DFT results

With GGA-PBEsol, we obtain for LaCu2 (P6/mmm) a formation energy of -0.17 eV/atom.
With rSCAN, we obtain for CuAlO2 (P4mm) (remark: doubtful: it includes the strain energy of another functional's geometry) a formation energy of -1.53 eV/atom.
Calculations on AlB₃N₃P (Imm2) with rev-vdW-DF2 yield a formation energy of -0.83 eV/atom.
With GGA-PBEsol, we obtain for Pb₂HfTiO₆ (lead hafnium titanium oxide) (Fm3̄m) a formation energy of -2.44 eV/atom.
With GGA-PBE, we obtain for CdIn₂SnO₆ (cadmium indium tin oxide) (P6̄m2) (remark: doubtful: it includes the strain energy of another functional's geometry) a formation energy of -1.25 eV/atom.
Calculations on LaNiO₃ (lanthanum nickel oxide) (R3̄c) with PBE+U yield a formation energy of -2.49 eV/atom.
With GGA-PBE, we obtain for Cr3PtSeTe3 (P3m1) (remark: doubtful: it includes the strain energy of another functional's geometry) a formation energy of -0.05 eV/atom.
Calculations on GaAlO3 (R-3) with MACE-MPA-0 (machine-learned potential) yield a formation energy of -2.58 eV/atom.